rock-salt VC, (001) facet, film thickness 6.2 Å; DFT (r2SCAN); electronic density of states near the Fermi level (within about 0.2 eV) 0.555 states/eV per atom
TiMo (Cmmm), (010) surface, 11.7 Å film; DFT (LDA); electronic density of states near the Fermi level (within about 0.2 eV) 1.118 states/eV per atom
Bi2SnMg (R3m, no. 160), (11-20) facet, film thickness 7.3 Å; revPBE; electronic density of states near the Fermi level (within about 0.2 eV) 0.664 states/eV per atom
Hf2CN (Pmmn); DFT (PBE); electronic density of states near the Fermi level (within about 0.2 eV) 0.181 states/eV per atom
Al5Ni3Fe2 (C2/m, no. 12), (010) facet, film thickness 5.9 Å; DFT (PBE) (remark: doubtful); electronic density of states near the Fermi level (within about 0.2 eV) 0.856 states/eV per atom
Ni2Mo2W (C2/m, no. 12); DFT (PBE); electronic density of states near the Fermi level (within about 0.2 eV) 0.686 states/eV per atom
Si2GeSn (R3m); DFT (PBEsol) (remark: doubtful); electronic density of states near the Fermi level (within about 0.2 eV) 0.069 states/eV per atom
ordered W0.6Mo0.4 (Fmmm, no. 69); DFT (PBEsol); electronic density of states near the Fermi level (within about 0.2 eV) 0.515 states/eV per atom